Calculated properties

Ba2GaGe in P21/m by r2SCAN meta-GGA => occupation n_5p per Ba atom 6.0, band center ε_5p − EF of occupied Ba states -14.01 eV, occupation n_4s per Ga atom 1.5, band center ε_4s − EF of occupied Ga states -5.65 eV, occupation n_4p per Ga atom 2.7, band center ε_4p − EF of occupied Ga states -1.72 eV